DFT results

Crystal & Case & Theory & Remark & Defect level (0/-1) above E$_{V}$ of a-In$_{2}$O$_{3}$ [eV] & Defect level (-1/-2) above E$_{V}$ of a-In$_{2}$O$_{3}$ [eV] \\
\hline
near-interfacial O_i defect in an a-HfO$_{2}$/a-In$_{2}$O$_{3}$ stack & 3.1 Å inside a-HfO$_{2}$ from interface 1, Hf coordination number 3 (q = 0) and 3 (q = -2) & HISS & one site in one model; a metastable level in HSE06; includes a wider rearrangement of the stack; the defect moves or rebonds away from this site; not converged with the cell's size; its depth differs with its charge; the same calculation in HSE06 missed its lab check & 2.81 & 1.03 \\